Computed values

| crystal | theory | remark | thermochemical threshold energy at 0 K [eV] |
|---|---|---|---|
| F atom elimination from TaH₂F₂ upon gas-phase electron capture to leave the TaH₂F⁻ anion | ωB97M-V//ωB97X-D3(BJ) | not checked against measurements; a ground state's spin is unsure | 6.03 |